Simulation summary

With SevenNet-l3i5 (machine-learned potential), we obtain for Zn$_3$Pb$_3$Se$_5$Te [P3m1] a formation energy of -0.49 eV atom⁻¹. Calculations on PbIr [Cmcm] with PET-OMAD-S (machine-learned potential) yield a Hill-averaged shear modulus G$_H$ of 40.15 GPa, a Young's modulus (Voigt–Reuss–Hill average) of 109.8 GPa, a Poisson's ratio (Voigt–Reuss–Hill average) of 0.367, a polycrystalline longitudinal sound velocity of 3.458 km/s, a v$_t$ (polycrystal) of 1.586 km/s and a Debye temperature from elastic constants of 193.5 K. Calculations on pyrite platinum pernitride (-0.8% (001) biaxial strain) with WC (remark: doubtful) yield an electron effective mass m* of 0.56 m_e. Calculations on Zr4Si2CN [P-3m1] with LDA yield an atomic volume of 15.3 Å³/atom. With PBEsol, we obtain for cubic perovskite UKO$_3$ (remark: without LO-TO splitting) a highest optical phonon frequency at Γ of 442 cm-1. Calculations on Mo$_6$BaKTe$_6$ [P-6] with HSE06 yield an atomic volume of 26.5 Å³/atom. Calculations on PtTiGe [P2$_1$/m] (fixed VPtGe cell) with SevenNet-l3i5 (machine-learned potential) (remark: doubtful: it relaxed to a cell whose proportions differ from the given one's by over 8%) yield a Hill-averaged shear modulus G$_H$ of 23.14 GPa, a Young's modulus (Voigt–Reuss–Hill average) of 65.44 GPa, a Poisson's ratio (Voigt–Reuss–Hill average) of 0.414, a polycrystalline longitudinal sound velocity of 3.619 km/s, a v$_t$ (polycrystal) of 1.386 km/s and a Debye temperature from elastic constants of 191.9 K. With PBEsol, we obtain for Sc$_2$GeTe$_4$ [Fd-3m] a harmonic average of the effective mass of holes over crystal directions of 0.255 m_e, a Hill-averaged shear modulus G$_H$ of 7.81 GPa, a Young's modulus (Voigt–Reuss–Hill average) of 22.09 GPa, a c$_{11}$ of 52.68 GPa and a c$_{12}$ of 38.06 GPa. With r2SCAN+D3(BJ), we obtain for TiZr$_2$S$_3$Se$_3$ [R3] (+1% strain along [11-20], no Poisson relaxation) an elastic strain energy of 0.830 meV atom⁻¹ and a uniaxial normal stress (compression negative) of 1.306 GPa. With LDA, we obtain for AgMnHf [I4mm] a DOS within ~0.2 eV of E$_F$ of 0.858 states/eV per atom, an average Fermi velocity of 2.822 10⁵ m/s, a spin polarisation in the vicinity of the Fermi level of -42.66 % and a maximum local spin moment of 2.406 μB. With mTASK, we obtain for cotunnite (lead chloride) (shear strain of +1.5% between the [010] and [100] directions) an electron effective mass m* of 0.90 m_e. With M11-L, we obtain for VRuCoSi3 [Pmm2] a DOS within ~0.2 eV of E$_F$ of 0.524 states/eV per atom. With r2SCAN, we obtain for Bi$_2$PdZr$_6$ [P-62m] a frequency of the lowest Γ-point optical mode (negative values denote imaginary frequencies) of 82.56 cm-1. With HSE06, we obtain for ordered AgGaS$_{0.5}$Te$_{1.5}$ [Pm] (P1 configuration, 50% heteroatomic pairs) a DOS within ~0.4 eV of E$_F$ of 0.120 states/eV per atom. Calculations on RuCrTa$_2$ [P4/mmm] with PBEsol yield a DOS within ~0.2 eV of E$_F$ of 0.384 states/eV per atom, an average Fermi velocity of 3.724 10⁵ m/s, a Hill-averaged shear modulus G$_H$ of 105.8 GPa, a Young's modulus (Voigt–Reuss–Hill average) of 279.8 GPa, a c$_{11}$ of 465.6 GPa and a c$_{12}$ of 163.6 GPa. Calculations on Bi$_4$CdPd$_3$Sr$_2$ [P-4m2] with LDA (remark: doubtful: it includes the strain energy of another functional's geometry) yield a formation energy of -0.52 eV atom⁻¹. Calculations on AlPd$_5$ [P4/mmm] with PBEsol yield an atomic volume of 14.3 Å³/atom. Calculations on Al$_4$Ni [I4/m] (+2.4% (001) biaxial strain) with LDA yield a DOS within ~0.2 eV of E$_F$ of 0.418 states/eV per atom. With PBEsol, we obtain for ZnIr$_3$V$_2$ [P4/mmm] an atomic volume of 13.5 Å³/atom. Calculations on CdHg$_2$La [Fm-3m] with PET-MAD-S 1.6 (machine-learned potential) yield a Hill-averaged shear modulus G$_H$ of 18.23 GPa, a Young's modulus (Voigt–Reuss–Hill average) of 49.99 GPa, a c$_{11}$ of 84.71 GPa, a c$_{12}$ of 54.36 GPa, a c$_{44}$ of 20.61 GPa and a Poisson's ratio (Voigt–Reuss–Hill average) of 0.371. Calculations on ZnSiO3 [R32] (-0.5% biaxial strain in the (0001) plane) with HSE06@PBE yield a calculated band-gap energy of 5.35 eV. With v2-sregTM, we obtain for AlB2-type plutonium diboride (remark: not the ground state) a DOS within ~0.2 eV of E$_F$ of 1.067 states/eV per atom, an average Fermi velocity of 2.064 10⁵ m/s, a spin polarisation in the vicinity of the Fermi level of 59.53 % and a maximum local spin moment of 3.904 μB. Calculations on RhHfLiGe [F-43m] with PBEsol yield an electron effective mass m* of 0.59 m_e. Calculations on 9R-barium metasilicate (+0.75% (0001) biaxial strain) with PBEsol yield an atomic volume of 11.8 Å³/atom. With BEEF-vdW, we obtain for Ga$_2$GeN [P6$_3$/mmc] (under an applied pressure of 9 GPa) a DOS within ~0.2 eV of E$_F$ of 0.337 states/eV per atom. With PBEsol+D3(BJ), we obtain for SnCl$_3$Br [Pmn2$_1$] (under an applied pressure of 0.5 GPa) an electron effective mass m* of 0.78 m_e. With vdW-DF3-opt1, we obtain for La3FeSn [P4mm] a DOS within ~0.2 eV of E$_F$ of 0.532 states/eV per atom. Calculations on CuPN2 [I-42d] with WC yield an electron effective mass m* of 0.41 m_e. With PBEsol, we obtain for MnGe$_4$S$_5$ [I4] (ferromagnetic (110) sheets with alternating magnetization) (remark: doubtful) an energy relative to the FM-initialized state of 16.27 meV per Mn atom. With TASK, we obtain for Cr$_5$B$_3$ [I4/mcm] (shear strain of +2.25% between the [001] and [100] directions) a DOS within ~0.4 eV of E$_F$ of 0.734 states/eV per atom. Calculations on Rh$_3$CaGe$_2$ [P6/mmm] ([0001] axis strained uniaxially by -3%) with PBEsol+DMFT yield a largest local d moment surviving at long times in the paramagnet of 0.000 μB, a maximum instantaneous local moment of a d shell of 1.119 μB and a quasiparticle mass renormalisation of 1.070. With BEEF-vdW, we obtain for RhSBr [P3m1] a Hill-averaged shear modulus G$_H$ of 13.51 GPa, a Young's modulus (Voigt–Reuss–Hill average) of 34.73 GPa, a c$_{11}$ of 104.6 GPa, a c$_{12}$ of 25.93 GPa and a c$_{13}$ of 9.83 GPa.